DFT results

| compound | symmetry | theory | band-gap ZPR with r2SCAN phonons [meV] | band gap renormalization at 300 K relative to the static lattice (r2SCAN phonons) [meV] | band gap temperature coefficient near 300 K (r2SCAN phonons) [meV/K] |
|---|---|---|---|---|---|
| SbO(PO4) | C2/c, monoclinic | r2SCAN's harmonic phonons, and in part a learned potential's expansion of a structure that it relaxed and DFT didn't | -678 | -842 | -1.010 |